1. RbVB2O6 [Pna2_1]: r2SCAN meta-GGA net magnetic moment μ 0.00 μB/atom
2. AcCrS3 [R-3c]: HSE06 hybrid DFT computed band gap E_g 1.47 eV
3. NaGeAs [P6_3mc]: r2SCAN meta-GGA volumetric mass density 4.03 g cm⁻³, ΔE vs. competing phases 5 meV atom⁻¹, cohesive energy per atom 2.96 eV/atom
4. CdZnGe2O6 [R-3]: HSE06 hybrid DFT formation energy from the elements -1.56 eV/atom